Simulation summary

At the PET-OMat-S (machine-learned potential) level, V<sub>6</sub>SnSb [Pm-3, cubic] shows a ΔH<sub>f</sub> of -0.14 eV atom⁻¹. At the PBEsol level, CdZnGeO<sub>4</sub> [Imma, orthorhombic] shows a ΔH<sub>f</sub> of -1.40 eV atom⁻¹. According to RPA@r²SCAN, Tl<sub>2</sub>HSI [P4mm, tetragonal] has a ΔH<sub>f</sub> of -0.53 eV atom⁻¹. At the PET-OMat-S (machine-learned potential) level, La<sub>3</sub>Te<sub>2</sub>S [P-3m1, trigonal] shows a ΔH<sub>f</sub> of -1.77 eV atom⁻¹. At the r²SCAN level, Sc2HfAu [P4/mmm] shows a ΔH<sub>f</sub> of -0.40 eV atom⁻¹. According to HSE06, La<sub>4</sub>In<sub>2</sub>O [I4/mmm, tetragonal] has a ΔH<sub>f</sub> of -1.19 eV atom⁻¹. According to MS1, ScGeIO<sub>6</sub> [P312, trigonal] has a ΔH<sub>f</sub> of -1.40 eV atom⁻¹. According to r²SCAN+SOC, AgCuHgGeSe<sub>4</sub> [I-4, tetragonal] (remark: doubtful: it includes the strain energy of another functional's geometry) has a ΔH<sub>f</sub> of -0.28 eV atom⁻¹.